Computed values

Fe solute at the Σ5(310)[001] STGB in bcc Mo, substituting on the most compressed Mo site, one solute atom per 0.78 nm² | r2SCAN meta-GGA (remark: this method missed its lab check) | E_seg vs. substitutional solute in bulk Mo (E_seg < 0: segregation favored): 0.03 eV
ruthenium at the coincidence-lattice interface of molybdenum (110) with the (0001) face of β-phase Si3N4, one solute atom per 1.05 nm², matched at 15:2 surface cells, rotated by 19.5°, Si3N4 strained by 3.6% and 1.5% | r2SCAN meta-GGA (remark: not checked against measurements; an idealized interface, with no sites tried inside the Si3N4) | lowest segregation energy, referenced to a substitutional site in bulk Mo (negative values favour segregation): -1.38 eV
Pt at the coincidence boundary between Mo (001) and TiN (001), substituting on the most compressed Mo site, one solute atom per 0.79 nm², matched at 8:9 surface cells, rotated by 45°, TiN strained by -0.7% and -0.7% | r2SCAN meta-GGA (remark: not checked against measurements; an idealized interface, with no sites tried inside the TiN) | E_seg vs. substitutional solute in bulk Mo (E_seg < 0: segregation favored): -0.77 eV
Sn at the Mo(110)/α-quartz SiO2(0001) coincidence interface with O-terminated SiO2, substituting on the most open Mo site, one solute atom per 1.19 nm², matched at 17:6 surface cells, rotated by 4.7°, SiO2 strained by -0.9% and -4.3% | r2SCAN meta-GGA (remark: not checked against measurements; an idealized interface, with no sites tried inside the SiO2; the partner has distorted) | E_seg vs. substitutional solute in bulk Mo (E_seg < 0: segregation favored): -0.40 eV